Computed values

When Ca4AgAu2Bi (R-3m) is calculated with r2SCAN, the elastic constant C33 is 45.41 GPa, the elastic constant C44 is 20.43 GPa, the energy of mixing from Ca4Ag3Bi and Ca4Au3Bi in the R-3m structure is -12.24 meV/atom, the Poisson's ratio (Hill average) is 0.309, the longitudinal speed of sound in a polycrystal is 3.048 km/s and the transverse speed of sound in a polycrystal is 1.601 km/s.
We ran PET-OMAD-S (machine-learned potential) on neutral interstitial zirconium in tetragonal Zr4GaSi (I422) (24-atom cell, from the pure elements) (remark: doubtful) and found that its formation energy is 4.74 eV.
We ran r²SCAN+rVV10 on the orthorhombic VBiO3(100) surface (Pnma) (11.2 Å film) and found that its electron affinity is 3.68 eV.
When mercury substituting for indium in cubic Pt7In (Fm-3m) (1 in 4) is calculated with r²SCAN+SOC, the density of states within about 0.4 eV of the Fermi level is 0.943 states/eV per atom.
When trigonal Nb2W2STe7 (P3m1) is calculated with r²SCAN+SOC, the density of states within about 0.4 eV of the Fermi level is 0.461 states/eV per atom.
When the orthorhombic Hf2WTiO8(010) surface (Immm) (10.0 Å film) is calculated with r2SCAN, the work function is 5.15 eV.
When rhombohedral Ba3NiO4 (R-3c) is calculated with PBEsol+DMFT, the largest lasting moment of a d shell in the paramagnet is 1.880 μB and the largest instantaneous moment of a d shell is 1.925 μB.
When orthorhombic SrFe2In3 (Cmcm) is calculated with WC (remark: not the ground state), the density of states within about 0.4 eV of the Fermi level is 0.911 states/eV per atom, the spin polarisation near the Fermi level is -52.41 % and the largest spin moment on one atom is 2.552 μB.